First-principles data

1. gas-phase ligand exchange Rh(C2H4)2Cp + Al(CH3)3 → Rh(C2H4)2(CH3) + Al(CH3)2Cp: ωB97M-V//ωB97X-D3(BJ) (remark: not checked against measurements) transition-state enthalpy at 298 K (relative to the separated reactants, singlet path, step 2 of 2) 76.0 kJ/mol
2. gas-phase reaction RuCp2 + SiH(OSiH3)3 → RuHCp + Si(OSiH3)3(cyclo[CHCHCHCHCH]), second reactant: a molecular model of a hydride; surface modeled: silica: ωB97M-V//ωB97X-D3(BJ) (remark: not checked against measurements) transition-state enthalpy at 298 K (relative to the separated reactants, singlet path, step 2 of 2) 203.1 kJ/mol
3. homogeneous gas reaction in which Rh(CH2CHCH2)3 and AlH(CH3)2 swap ligands to yield RhH(CH2CHCH2)2 and Al(CH2CHCH2)(CH3)2: PBE0-D3(BJ)//ωB97X-D3(BJ) (remark: not checked against measurements) transition-state enthalpy at 298 K (relative to the separated reactants, singlet path, step 2 of 2) -48.3 kJ/mol
4. homogeneous gas reaction Ti(CH3)Cl3 + SiH2 → Ti(SiH2Cl)(CH3)Cl2 (bond insertion): r2SCAN-D4//ωB97X-D3(BJ) (remark: the same calculation in ωB97M-V missed its lab check on activation energies) transition-state enthalpy at 298 K (relative to the separated reactants, singlet path, step 2 of 2) -138.7 kJ/mol
5. gas-phase oxidative addition MoCp(CO)(NO) + H2 → MoH2Cp(CO)(NO): PW6B95-D3(BJ)//ωB97X-D3(BJ) (ωB97X-V for some structures) (remark: the same calculation in ωB97M-V missed its lab check on activation energies) transition-state enthalpy at 298 K (relative to the separated reactants, quintet path, step 2 of 2) 201.1 kJ/mol
6. homogeneous gas reaction in which Pt(CH2CHCH2)2 and AlCl3 swap ligands to yield Pt(CH2CHCH2)Cl and Al(CH2CHCH2)Cl2: PBE0-D3(BJ)//ωB97X-D3(BJ) (remark: not checked against measurements) transition-state enthalpy at 298 K (relative to the separated reactants, singlet path, step 1 of 2) -41.8 kJ/mol
7. homogeneous gas reaction in which MoOCl4 and Al(CH3)3 swap ligands to yield MoO(CH3)Cl3 and Al(CH3)2Cl: r2SCAN-D4//ωB97X-D3(BJ) (remark: not checked against measurements) transition-state enthalpy at 298 K (relative to the separated reactants, singlet path, step 1 of 2) -40.2 kJ/mol
8. gas-phase reaction Hf(CH3O)3Cp + Si(NH2)4 → Hf(CH3O)3(NH2) + Si(NH2)3(cyclo[CHCHCHCHCH]), second reactant: a molecular model of an amino group; surface modeled: silicon nitride: PBE0-D3(BJ)//ωB97X-D3(BJ) (remark: not checked against measurements; another of the model's groups binds in the highest saddle, which may lie too low) transition-state enthalpy at 298 K (relative to the separated reactants, singlet path, step 2 of 2) 85.9 kJ/mol
9. addition reaction MoO2Cl2 + HCHO → Mo(HCOO)(OH)Cl2 in the gas phase: CCSD(T)//ωB97X-D3(BJ) (remark: not checked against measurements; its basis overbinds saddles with such heavy atoms, so the barrier is probably too low) transition-state enthalpy at 298 K (relative to the separated reactants, singlet path, step 1 of 2) 72.9 kJ/mol
10. gas-phase silylation Ir(acac)(CO)2 + SiH4 → Ir(SiH3)(CO)2 + Hacac, Hacac: acetylacetone (enol), acac: acetylacetonate: r2SCAN-D4//ωB97X-D3(BJ) (remark: not checked against measurements) transition-state enthalpy at 298 K (relative to the separated reactants, singlet path, step 2 of 2) 100.6 kJ/mol
11. gas-phase ligand exchange Ru(C2H5)Cp(CO)2 + AlH3 → RuH(C2H5)(CO)2 + AlH2Cp: PBE0-D3(BJ)//ωB97X-D3(BJ) (remark: not checked against measurements) transition-state enthalpy at 298 K (relative to the separated reactants, singlet path, step 1 of 2) 38.5 kJ/mol
12. gas-phase silylation Ir(MeCp)(cod) + SiH4 → Ir(SiH3)(cod) + MeCpH, MeCpH: 1-methylcyclopentadiene, cod: 1,5-cyclooctadiene: ωB97M-V//ωB97X-D3(BJ) (remark: not checked against measurements) transition-state enthalpy at 298 K (relative to the separated reactants, singlet path, step 2 of 2) 116.7 kJ/mol